Simulation summary

formula & theory & remark & work function of the parted electrode [eV] & unrelaxed work of separation [J/m²] \\
\hline
crystalline MoTiN$_{2}$ deposited on amorphous Al$_{2}$O$_{3}$ & r2SCAN & a learned potential made the glass & 3.173 & 1.366 \\